crystal, case, method, remark, energy of adsorption before reaction (negative = favourable) [eV], energy change on forming the product from the separated reactants [eV], product energy relative to the separated reactants at the best site found [eV]
hydroxylated α-quartz SiO2(0001) (9.7 geminal silanols/nm²), "etch step (*O)2SiF2 + CH3F(g) → (*O)SiF3 + *OCH3 (CH3F breaking the Si-O back bond), cell area 1.44 nm²", HSE06-D3(BJ)//r²SCAN+rVV10, not checked against measurements, -0.40, 1.59, 0.65